LiCa<sub>3</sub>SbO<sub>6</sub> in R-3c
functional: DFT (r2SCAN)
mean atomic volume: 13 Å^3/atom

CaZn5Ga2 in Immm
functional: DFT (r2SCAN)
mean atomic volume: 17 Å^3/atom

CaPdZn<sub>3</sub> in Cmcm
functional: DFT (r2SCAN)
mean atomic volume: 19 Å^3/atom

KCrAlH<sub>6</sub> in P-6m2
functional: DFT (r2SCAN)
mean atomic volume: 11 Å^3/atom

MnSbO<sub>4</sub> in I4<sub>1</sub>md
functional: r2SCAN+U
mean atomic volume: 11 Å^3/atom

CaNiTa<sub>2</sub>N<sub>4</sub> in Cmcm
functional: DFT (r2SCAN)
mean atomic volume: 11 Å^3/atom

PbMgCdO<sub>4</sub> in Imma
functional: DFT (r2SCAN)
mean atomic volume: 13 Å^3/atom

TlAgSr<sub>2</sub>Br<sub>6</sub> in R3
functional: r2SCAN+rVV10
mean atomic volume: 35 Å^3/atom

CsAlP2Se2S5 in C2
functional: r2SCAN+rVV10
mean atomic volume: 26 Å^3/atom

Ca3NiPd2Pt6 in R-3m
functional: DFT (r2SCAN)
mean atomic volume: 18 Å^3/atom

HfNbAs in Pnma
functional: DFT (r2SCAN)
mean atomic volume: 18 Å^3/atom

InRhSbO6 in P-31c
functional: DFT (r2SCAN)
mean atomic volume: 12 Å^3/atom

K<sub>3</sub>TlCe<sub>3</sub>S<sub>8</sub> in R-3m
functional: r2SCAN+rVV10
mean atomic volume: 28 Å^3/atom

PtZn<sub>8</sub> in I4/mmm
functional: DFT (r2SCAN)
mean atomic volume: 14 Å^3/atom

BaVO<sub>3</sub> in Cm
functional: r2SCAN+U
mean atomic volume: 13 Å^3/atom

tetragonal cesium tin tribromide
functional: r2SCAN+rVV10
mean atomic volume: 38 Å^3/atom